- amorphous SiO₂ with 4.1 OH/nm², (benzene)(1,3-cyclohexadiene)ruthenium adsorbed on a full inhibitor layer of acetic acid (bound by AcOH + OH* → C2H3O2* + H2O; 3.4 per nm²), less one molecule per cell,, 1.45 nm² periodic slab model: rev-vdW-DF2//r2SCAN+rVV10 (remark: not checked against measurements; one patch of a glass that a learned potential made; the slab has a lower form) non-dissociative adsorption energy (negative if bound) -0.68 eV